[SevenNet-0 (machine-learned potential)] HgZnSSe in R3m, neutral Se-on-S antisite, 28-atom cell, from the pure elements: formation energy = 0.0 eV
[DFT (LDA)] MgZn7O8 in Amm2, neutral O vacancy (site 1 of 5), 32-atom cell, from the pure elements (remark: doubtful: it includes the strain energy of another functional's geometry): formation energy = 4.3 eV
[DFT (LDA)] Si4C3Ge in #38, point defect C_i⁰, 48-atom supercell, referenced to the pure elements (remark: doubtful: it includes the strain energy of another functional's geometry): formation energy = 1.9 eV
[DFT-PBEsol] MgV2O6 in Amm2, neutral O vacancy (2-fold site), 36-atom cell, from the pure elements: formation energy = 4.8 eV
[PET-OMat-S (machine-learned potential)] Al2Ti4CN in #164, point defect v_C⁰, 32-atom supercell, referenced to the pure elements: formation energy = 2.9 eV
[vdW-DF-C09] TaMoS4 in #187, point defect H_i⁰, 24-atom supercell, referenced to the pure elements (remark: doubtful: it includes the strain energy of another functional's geometry): formation energy = 0.0 eV
[DFT-r2SCAN] D019 yttrium trialuminide, point defect Al_i⁰, Al-rich environment, 24 atoms per supercell: formation energy = 4.0 eV
[DFT-r2SCAN] AlGaO3 in #8, point defect v_Ga⁰ (6-fold site), 30-atom supercell, referenced to the pure elements: formation energy = 10.1 eV
[DFT-PBE] VTa2C3 in #164, point defect Va_V⁰, 24-atom supercell, referenced to the pure elements: formation energy = 4.2 eV
[DFT-r2SCAN] SnPbSe2 in #1, point defect v_Se⁰ (site 4 of 6), 24-atom supercell, referenced to the pure elements (remark: doubtful: it includes the strain energy of another functional's geometry): formation energy = 2.3 eV
[DFT-PBEsol] TiHfMg4O8 in #17, point defect v_O⁰ (site 1 of 4), 28-atom supercell, referenced to the pure elements: formation energy = 6.6 eV
[MACE-MPA-0 (machine-learned potential)] α-titanium in #194, point defect H_i⁰, 36-atom supercell, referenced to the pure elements: formation energy = -0.6 eV
[DFT-PBEsol] GaInNAs in #156, point defect v_N⁰, 36-atom supercell, referenced to the pure elements: formation energy = -2.5 eV
[DFT-PBE] Al2Zr5C3 in #12, point defect v_C⁰ (site 2 of 2), 30-atom supercell, referenced to the pure elements (remark: doubtful: it includes the strain energy of another functional's geometry): formation energy = 3.1 eV
[rev-vdW-DF2] Pt3TeSSe4 in #8, point defect v_Pt⁰ (next to 1 S, 3 Se and 2 Te), 27-atom supercell, referenced to the pure elements (remark: doubtful: the cell, or its vacuum, may be too small for this result): formation energy = 1.7 eV
[DFT-r2SCAN] Al3Pt2 in #164, point defect v_Al⁰ (11-fold site), -0.8% biaxial (0001) strain, 45-atom supercell, Al-rich conditions (remark: doubtful: it includes the strain energy of another functional's geometry): formation energy = 2.8 eV
[DFT-PBEsol] Ag6InSn in P4/mmm, neutral Ag vacancy (site 1 of 2), 32-atom cell, from the pure elements: formation energy = 0.6 eV
[MS2] tricobalt tetraoxide in #227, point defect v_Co⁰ (6-fold site), Co-rich environment, 28 atoms per supercell (remark: doubtful: it includes the strain energy of another functional's geometry): formation energy = 5.5 eV
[r2SCAN+rVV10] TaPt3SSe7 in P3m1, neutral Pt vacancy (site 3 of 3), 36-atom cell, from the pure elements (remark: doubtful: it includes the strain energy of another functional's geometry): formation energy = 3.4 eV
[DFT-PBE] ordered Ge0.75Si0.25O2 in #5, point defect Si_Ge⁰ (site 1 of 2), 24-atom supercell, referenced to the pure elements: formation energy = -3.6 eV
[PET-OMat-S (machine-learned potential)] hcp hafnium metal in #194, point defect v_Hf⁰, 36-atom supercell, referenced to the pure elements: formation energy = 2.3 eV; vs lab value: Hf (α (hcp), P63/mmc): vacancy formation energy = 2.45 eV
[PET-OMAD-S (machine-learned potential)] ordered GaSb0.75P0.25 in #215, point defect v_Ga⁰, 32-atom supercell, referenced to the pure elements: formation energy = 2.0 eV
[DFT-r2SCAN] MoTaSe4, point defect v_Ta⁰ in a sheet, 36-atom supercell, referenced to the pure elements (remark: doubtful: it includes the strain energy of another functional's geometry): formation energy = 5.5 eV
[MACE-MPA-0+D3(BJ) (machine-learned potential)] Mo2SSe2Te in #156, point defect v_Mo⁰ (next to 3 Se and 3 Te), biaxially strained by +1.6% in the (0001) plane, supercell of 24 atoms, pure-element chemical potentials: formation energy = 2.8 eV
[SevenNet-l3i5+D3(BJ) (machine-learned potential)] Al2YLaO6 in #155, point defect v_Al⁰, 40-atom supercell, referenced to the pure elements: formation energy = 11.6 eV
[DFT-r2SCAN] Y3Sc2GaN6 in P3m1, neutral Sc-on-Y antisite (site 3 of 3), 36-atom cell, from the pure elements (remark: doubtful: it includes the strain energy of another functional's geometry): formation energy = -0.5 eV
[DFT-PBEsol] CuPt-ordered GaAs0.5Sb0.5, point defect Ga_i⁰, 28-atom supercell, referenced to the pure elements (remark: doubtful: it includes the strain energy of another functional's geometry): formation energy = 1.5 eV
[DFT-PBEsol] Ga2La in #65, point defect O_i⁰, -2.4% biaxial (11-20) strain, 24-atom supercell, Ga-rich conditions: formation energy = -3.8 eV
[MACE-MPA-0 (machine-learned potential)] nickel thiogallate in #12, point defect Ga_i⁰, 28-atom supercell, referenced to the pure elements (remark: doubtful: it includes the strain energy of another functional's geometry): formation energy = 0.2 eV
[SevenNet-l3i5 (machine-learned potential)] CrCo2Si in #225, point defect v_Co⁰, 32-atom supercell, referenced to the pure elements: formation energy = 0.8 eV
[DFT-PBEsol] In3Au2Sb in #160, point defect v_Au⁰ (next to 7 In and 1 Sb), (0001) biaxial strain ε = +2% (indexed on the ordered crystal's axes), 24 atoms per cell, elemental reference states: formation energy = 1.0 eV
[DFT-PBEsol] MoNbTaP3 in #156, point defect C_i⁰, biaxially strained by +1% in the (0001) plane, supercell of 24 atoms, pure-element chemical potentials: formation energy = 3.4 eV